Task: estimate the HSE06 on r2SCAN geometries result for InGaZnO4 (R3m) with Pb on 11.1% of the Zn sites (1.4×10²¹ cm⁻³) (crystal with Ga and Zn in separate layers, periodic array of neutral dopants, at the undoped r2SCAN lattice, no spin-orbit coupling) (remark: not checked against measurements).
Answer: calculated band gap of the pristine host 2.995 eV and calculated occupied–unoccupied gap of the doped cell on the sampled k-grid 1.740 eV

Task: estimate the DD-PBE0 on HSE06 geometries result for the complex formed by a substitutional Mg impurity at the Si site and a substitutional P impurity at the C site in 4H-SiC in No. 186 (4H polytype, charge 0, spin 1/2, on the quasi-cubic site of C and the quasi-cubic site of Si, about Cs symmetry, nucleus: Mg with 4 C at 2.03 to 2.53 Å and 1 P at 2.34 Å, part of the defect, 2.13 Å from the atom with the most spin).
Answer: ²⁵Mg NQCC -16.0 MHz and Voronoi spin population of the atom 0.048 electrons

Q: What does r2SCAN+rVV10 give for the band of the rock of CH3 bonded to N (mixed with the antisymmetric N-C stretch of CH3 bonded to N; the 3rd highest in wavenumber of 3 such; 2 modes per cell) at the reacting site after the step SiMe3* → SiMe2* + Me* (earlier: SiMe3(NMe2) dissociates at its bond to NMe2) on bare Ru(0001) (1.0 nm² cell) (remark: not checked against measurements; the product may have lower forms)?
A: The IR intensity per cell with the field normal to the surface is 0.0 km/mol.

Task: estimate the r2SCAN-D4/SMD//B3LYP-D4 with 12 explicit outer waters result for [Cu(C10H8N2)(H2O)4]²⁺(aq) + e⁻ ⇌ [Cu(C10H8N2)(H2O)2]⁺(aq) + 2 H2O (ligand, in any protonation state: 2,2′-bipyridine) (remark: the method's mean absolute error on like measurements is 0.30 V).
Answer: E° vs SHE -0.07 V